{"compound": "SiO₂/Si(001) (model 3)", "system": "Si atom (bonded to 4 Si at 2.43 to 2.51 Å; 1.8 Å from the defect's centre; 3.4 Å into the Si from the interface) at a Si vacancy with added H (charge 0; spin moment 1 μB; 3.0 Å into the Si from the interface) in a stack", "method": "r2SCAN ΔSCF on HSE06 geometries", "remark": "atoms' shifts narrowly missed their lab check; one small model of the interface; the mean of any spin-split line; atoms move off their sites; the frozen core made Si's shifts 12% too large in test molecules", "XPS binding-energy shift of Si 2p from the same atom's defect-free value [eV]": 0.32}
{"compound": "Si(001) with an overlayer of Si₄O₅N₂", "system": "Si atom (bonded to 1 N at 1.74 Å and 3 Si at 2.34 to 2.51 Å; bonded to the added N; 1.1 Å into the Si from the interface) at an O vacancy with added NH (charge 0; 0.2 Å into the amorphous Si4O5N2 from the interface) in a stack", "method": "HSE06 ΔSCF", "remark": "atoms' shifts narrowly missed their lab check; one small model of the interface; the frozen core made Si's shifts 12% too large in test molecules", "Si 2p CLS vs. the average BE inside defect-free Si [eV]": 0.62}
{"compound": "monoclinic HfO2", "space_group": "P21/c", "system": "Si on Hf's site next to interstitial Cu, charge +3, atom: Si with 5 O at 1.65 to 1.86 Å and 1 Cu at 2.55 Å, part of the defect", "method": "PBEsol ΔSCF on r2SCAN geometries", "remark": "such values missed their lab check; the frozen core may make Si's shifts 10 to 20% too large", "Si 2p XPS chemical shift vs. Si on the Hf site (q = 0) [eV]": 0.84}
{"compound": "Si₃N₄/Al₀.₂₅Ga₀.₇₅N (polar faces)", "system": "Si atom (bonded to 4 N at 1.66 to 1.76 Å; 3.4 Å from the defect's centre; 3.3 Å into the amorphous Si3N4 from the interface at the N face (000-1) of Al0.25Ga0.75N) at an N vacancy (charge -1; 4.0 Å into the amorphous Si3N4 from the interface at the N face (000-1) of Al0.25Ga0.75N) in a stack", "method": "r2SCAN ΔSCF on HSE06 geometries", "remark": "atoms' shifts narrowly missed their lab check; one small model of the interface; a bond of the stack has broken; the frozen core made Si's shifts 12% too large in test molecules", "Si 2p core-level shift with respect to the mean binding energy in the interior of a-Si₃N₄ without the defect [eV]": -0.95}
{"compound": "HfO₂/SiO₂/Si₀.₇₅Ge₀.₂₅(001) (channel strained to Si)", "system": "Si atom (bonded to 1 H at 1.49 Å, 1 O at 1.68 Å, 1 Si at 2.34 Å and 1 Ge at 2.42 Å; bonded to the added H; 0.3 Å into the Si0.75Ge0.25 from the Si0.75Ge0.25/SiO2 interface at the channel's upper face) at an O vacancy with added H and OH (charge 0; 0.2 Å into the amorphous SiO2 from the Si0.75Ge0.25/SiO2 interface at the channel's upper face) in a stack", "method": "r2SCAN ΔSCF on HSE06 geometries", "remark": "atoms' shifts narrowly missed their lab check; one small model of the interface; the alloy is an ordered stand-in; the frozen core made Si's shifts 12% too large in test molecules", "Si 2p binding energy shift referenced to the average in the interior of defect-free Si₀.₇₅Ge₀.₂₅ [eV]": 1.26}
{"compound": "nitrided 4H-SiC(112̄0)/SiO₂ stack", "system": "Si atom (bonded to 1 O at 1.64 Å, 2 N at 1.76 to 1.77 Å and 1 C at 1.85 Å; 3.5 Å from the defect's centre; 0.8 Å into the 4H-SiC from the interface) at interstitial H (charge -1; 3.8 Å into the 4H-SiC from the interface) in a stack", "method": "PBEsol ΔSCF on HSE06 geometries", "remark": "atoms' shifts narrowly missed their lab check; one small model of the interface; the frozen core made Si's shifts 12% too large in test molecules", "XPS binding-energy shift of Si 2p from the same atom's defect-free value [eV]": -0.49, "initial-state contribution to the Si 2p core-level shift relative to the same atom without the defect [eV]": -0.48, "screening part of the defect-induced Si 2p core-level shift (same atom, with vs. without the defect) [eV]": -0.01}
{"compound": "A-lanthana", "system": "vacancy-Si pair (V_O–Si_La), charge +1, on the O site with 4 La at 2.37 to 2.45 Å, atom: Si with 3 O at 1.71 to 1.74 Å, part of the defect", "method": "r2SCAN ΔSCF", "remark": "such values missed their lab check; the frozen core may make Si's shifts 10 to 20% too large", "Si 2p XPS chemical shift vs. Si on the La site (q = +1) [eV]": -1.25, "Si 2p initial-state CLS vs. Si_La (q = +1) [eV]": -0.50, "final-state component of the Si 2p CLS (vs. Si_La with q = +1) [eV]": -0.75}
{"compound": "cubic yttria", "system": "vacancy-Si pair (V_O–Si_Y), charge -1, on the Y site with 6 O at 2.25 to 2.33 Å, atom: Si with 2 O at 1.73 Å and 2 Y at 2.96 to 2.99 Å, part of the defect", "method": "r2SCAN ΔSCF", "remark": "such values missed their lab check; the frozen core may make Si's shifts 10 to 20% too large", "Si 2p XPS chemical shift vs. Si on the Y site (q = +1) [eV]": -3.09, "Si 2p initial-state CLS vs. Si_Y (q = +1) [eV]": -1.80, "final-state component of the Si 2p CLS (vs. Si_Y with q = +1) [eV]": -1.29}